First-principles data

SOGGA predicts that monoclinic ZnVO₃ (C2/c) (moments aligned ferromagnetically) has a density of states within about 0.4 eV of the Fermi level of 0.425 states/eV per atom, a spin polarisation near the Fermi level of 93.84 % and a largest spin moment on one atom of 1.324 μB.
r2SCAN meta-GGA predicts that monoclinic FeCoMn₄ (P2₁/m) (at the lattice parameters of FeCoNi₄) (remark: doubtful) has a density of states within about 0.4 eV of the Fermi level of 1.013 states/eV per atom, a spin polarisation near the Fermi level of -3.11 % and a largest spin moment on one atom of 2.860 μB.
r2SCAN meta-GGA predicts that Ru4FeAl3 (P4/mmm) has a density of states within about 0.4 eV of the Fermi level of 0.622 states/eV per atom and a largest spin moment on one atom of 2.820 μB.
r2SCAN meta-GGA predicts that sigma-Ta₂Al (P4₂/mnm) ((110) in-plane biaxial strain of +3.6%) has a density of states within about 0.4 eV of the Fermi level of 0.599 states/eV per atom, an energy relative to the unstrained cell of 44.51 meV/atom and a mean in-plane stress, positive in tension of 10.88 GPa.
HSE06 hybrid DFT predicts that Ti10B5CSi4 (Pm) (+1% uniaxial strain along [100], other dimensions held) has a density of states within about 0.4 eV of the Fermi level of 0.328 states/eV per atom.
HSE06 hybrid DFT gives monoclinic Fe₂Co₇Pt₃ (Cm) ((001) in-plane biaxial strain of -3%) (remark: doubtful: the cells may be in different spin or electronic states, so their differences needn't come from the stated change) a density of states within about 0.4 eV of the Fermi level of 0.317 states/eV per atom, a spin polarisation near the Fermi level of -32.66 % and a largest spin moment on one atom of 3.347 μB.
optPBE-vdW predicts that orthorhombic LaYMnRh₂ (Pmmn) has a density of states within about 0.4 eV of the Fermi level of 0.835 states/eV per atom, a spin polarisation near the Fermi level of -25.40 % and a largest spin moment on one atom of 3.547 μB.
GGA-PBEsol predicts that tetragonal Sc₃RhCo₂ (I4/mmm) (I4/mmm configuration, 67% heteroatomic pairs) has a density of states within about 0.4 eV of the Fermi level of 0.481 states/eV per atom, a spin polarisation near the Fermi level of 5.29 %, a largest spin moment on one atom of 0.339 μB and an energy relative to the P4/mmm order of 6.114 meV/atom.